Calculated properties

[a mean-field microkinetic model on rev-vdW-DF2 (worse than guessing on published processes)] thermal ALD of Mo on Mo(110) from Mo(CH2CHCHCH2)3, then CH3OH, doses: 10 Pa for 2 s then 100 Pa for 10 s, with 5 s purges (remark: this model missed its lab check; the precursor already loosens a ligand as it lands; the model has no sink for the precursor's carbon, so any that stays limits growth; no growth of Mo, with solid C favoured; that may be false, as this functional puts deposition too far uphill; not yet steady): net Mo deposition per ALD cycle at 100 °C = 0.00 atoms/nm²